First-principles data

Calculations on Ti10HgPbSb4 (I422) with r2SCAN meta-GGA yield a hyperbolic bandwidth of 0.00 eV, a chroma in the L*a*b* color space of 2, a color coordinate L* of 71.6, an a* value of 1, a CIELAB yellow-blue coordinate b* of 2 and a lowest plasma energy ħω_p over all polarisations of 1.16 eV.